DFT results

1. InGaZnO<sub>4</sub> in a low-density amorphous state at 5.24 g/cm³, Ga atom (with a share of the trapped electrons; neighbours O at 1.91, 1.93 and 1.94 Å; nearest metal Zn at 2.57 Å; 1.86 Å from the defect) at an O vacancy (charge 0; the missing O was bonded to 1 In, 2 Ga and 1 Zn; nearest metals Zn at 1.7 Å, Ga at 1.8 Å, Ga at 1.9 Å, In at 2.5 Å and Zn at 3.7 Å): LAK on r2SCAN geometries (remark: such values missed their lab check; a learned potential made the glass) quadrupole coupling C_Q of ⁷¹Ga -18.2 MHz, field-gradient asymmetry η 0.66
2. gas-phase DEA channel Ru(CO)(N<sub>2</sub>) + e⁻ → Ru(CO)⁻ + N<sub>2</sub>: PBE0-D3(BJ)//ωB97X-D3(BJ) (remark: not checked against measurements) thermochemical threshold energy at 0 K -0.07 eV